[PBEsol+DMFT] HfFeCo4 [F-43m], neutral Co-on-Hf antisite, 24-atom cell: largest lasting moment of a d shell in the paramagnet = 2.628 μB, largest instantaneous moment of a d shell = 2.823 μB
[r2SCAN+SOC] (001) cubic tantalum metal surface [No. 229], 14.8 Å thick layer: surface energy = 2.7 J/m²; vs observed: Ta (Im-3m): mean surface energy = 2.5 J/m² (at the melting point)
[DFT (LDA)] tetragonal Al2BInN4 [No. 111], neutral Al vacancy defect (Vac(Al)), supercell of 64 atoms: net spin moment of the cell = 2.991 μB, largest spin moment on one atom = 0.360 μB
[HISS] rhombohedral I6KScTl2 [No. 146], I-site Cl (Cl(I)) (site 1 of 2), 1/18 substitution: computed widest gap near the Fermi level = 3.750 eV, computed gap between filled and empty levels = 3.750 eV
[hybrid DFT (HSE06)] HfTe5, neutral Hf-on-Te antisite (site 5 of 5) in a sheet, 30-atom cell, Hf-rich (remark: doubtful: a label or description may not fit the structure that was computed): formation energy = -1.7 eV
[DFT (r2SCAN)] TiPd3Zn2 [P4/mmm], neutral Ti vacancy, 24-atom cell, from the pure elements: formation energy = 2.3 eV
[Stillinger-Weber (force field)] monoclinic Cd3Te5Zn2 [No. 8]: volume = 32 Å³ per atom
[TASK] (100) orthorhombic BeCdSe2 surface [No. 33], 13.5 Å thick layer: electron affinity = 2.8 eV
[DFT (PBEsol)] monoclinic Sb2Sr [No. 11]: volume = 30 Å³ per atom
[MACE-MPA-0 (machine-learned potential)] tetragonal Al2MgZn2 [No. 139], Zn-site Ag (Ag(Zn)), 1/10 substitution: substitution energy = -0.1 eV
[DFT (PBEsol)] (101) tetragonal Pd2Sc3 surface [No. 123], 12.8 Å thick layer: computed band gap = 0.0 eV
[PET-MAD-S 1.6 (machine-learned potential)] tetragonal AlGa3In2Sb6 [No. 115]: shear modulus (Hill average) = 24.73 GPa, Young's modulus (Hill average) = 62.91 GPa, elastic constant C11 = 83.40 GPa, elastic constant C12 = 18.83 GPa, elastic constant C13 = 35.21 GPa, elastic constant C33 = 68.71 GPa
[hybrid DFT (HSE06)] monoclinic Al5As3Se3 [No. 6], neutral As self-interstitial (As(i)), supercell of 33 atoms (remark: doubtful): computed widest gap near the Fermi level = 0.769 eV
[hybrid DFT (HSE06)] (11-20) hexagonal Ag2Ba surface [No. 191], 7.2 Å thick layer: density of states within about 0.2 eV of the Fermi level = 0.326 states/eV per atom
[mBEEF] orthorhombic C2Nb3Ta [No. 31]: density of states within about 0.4 eV of the Fermi level = 0.352 states/eV per atom
[TASK] trigonal ClSbSe [No. 156], 2D sheet, thickness 1 layer (remark: doubtful): ionization energy = 6.0 eV
[r2SCAN+D3(BJ)-ATM+SOC] (11-20) trigonal MoNbTi surface [No. 156], 11.2 Å thick layer: work function = 4.5 eV
[BEEF-vdW] (100) orthorhombic BiLaO3 surface [No. 62], 6.5 Å thick layer (remark: doubtful: it includes the strain energy of another functional's geometry): surface energy = 0.7 J/m²
[r2SCAN+rVV10] tetragonal CoMg4 [No. 87]: density of states within about 0.4 eV of the Fermi level = 0.424 states/eV per atom
[r2SCAN+SOC] monoclinic S7Sn4Te [No. 6]: density of states within about 0.4 eV of the Fermi level = 0.085 states/eV per atom
[SevenNet-l3i5 (machine-learned potential)] hexagonal CrNbSi [No. 189]: volume = 14 Å³ per atom
[r2SCAN+SOC] orthorhombic CdHg3SeTe3 [No. 38], Hg-site Cu (Cu(Hg)) (next to 1 Se and 3 Te), 1/12 substitution (remark: doubtful: it includes the strain energy of another functional's geometry): substitution energy = 0.4 eV
[DD-PBE0] Li2HgSiSe4 [I-42m], neutral Se vacancy, 32-atom cell: computed widest gap near the Fermi level = 1.929 eV, computed gap between filled and empty levels = 1.929 eV
[PET-MAD-S 1.6 (machine-learned potential)] tetragonal AlBCu2Se4 [No. 82]: bulk modulus = 75 GPa
[WC] triclinic In2MgSSeTe2 [No. 1]: electron effective mass = 0.15 electron masses
[PET-MAD-S 1.6 (machine-learned potential)] Zr8Au [I4/mmm], (100) surface, 9.5 Å film: surface energy = 1.8 J/m²
[optB88-vdW] trigonal IrSn [No. 164], Ir-site Lu (Lu(Ir)), 1/18 substitution: density of states within about 0.4 eV of the Fermi level = 0.446 states/eV per atom
[BEEF-vdW] triclinic Hg6SSe5 [No. 1], Se-site P (P(Se)) (site 5 of 5), 1/10 substitution (remark: doubtful: it includes the strain energy of another functional's geometry): substitution energy = 1.4 eV
[hybrid DFT (HSE06)] (11-20) rhombohedral AcKSeTe surface [No. 160], 9.3 Å thick layer: computed band gap = 2.8 eV
[hybrid DFT (HSE06)] tetragonal Hg3MgSe4 [No. 121], Hg-site In (In(Hg)) (site 1 of 2), 1/12 substitution (remark: doubtful: it includes the strain energy of another functional's geometry): substitution energy = -0.2 eV
[hybrid DFT (HSE06)] Co3AgCu2 [P3m1]: magnetic moment = 1.0 μB per atom
[r2SCAN+SOC] (010) orthorhombic BaPtZn3 surface [No. 36], 12.0 Å thick layer: density of states within about 0.2 eV of the Fermi level = 0.468 states/eV per atom